Calculated properties

| Crystal | Symmetry | Case | Theory | Electron affinity [eV] | expt. |
|---|---|---|---|---|---|
| Ba2MgH6 | P-3m1 | (0001) surface, ending in Ba over 3 H, from the bulk band edges | r2SCAN meta-GGA | 0.35 | - |
| BaIn₂P₂ (barium indium phosphide) | P6₃/mmc, no. 194 | (10-11) surface, top layer a half layer of BaIn₂, then In, from the bulk band edges | HSE06 hybrid DFT | 1.68 | - |
| Ag₂ZnIn₂S₅ (silver zinc indium sulfide) | Cm, no. 8 | (010) surface, top layer Ag₂ZnIn₂S₅, then Ag₂ZnIn₂S₅, from the bulk band edges | r2SCAN meta-GGA | 4.94 | - |
| beta-beryllium oxide | - | (110) surface, top layer a half layer of Be₂O₂, then Be, from the bulk band edges | HSE06 hybrid DFT | -0.82 | BeO (P63mc): electron affinity = 1.5 eV |